First-principles data

compound; symmetry; system; functional; result; measured
AgBr3; R-3m; -; r2SCAN0; volume 32 Å³ per atom; -
Zr2VAl3; R-3m, rhombohedral; -2.4% strain applied along the [0001] axis; HSE06; "DOS within ~0.2 eV of EF 0.410 states/eV per atom; spin polarization near EF 12.78 %; highest spin moment of any atom 1.949 Bohr magnetons"; -
MgTiCu2Ga2; P-3m1, trigonal; -; BEEF-vdW; formation energy per atom -0.3 eV/atom; -
scheelite LaNbO4; -; -3% strain applied along the [001] axis; r2SCAN; "lowest zone-center optical phonon frequency (negative if imaginary) 94.45 1/cm; average high-frequency dielectric constant 4.389; orientationally averaged refractive index in the long-wavelength limit 2.095; birefringence (ne − no) -0.059"; unstrained LaNbO4 (C2/c): refractive index = 2.2 (at 589 nm, greatest principal value)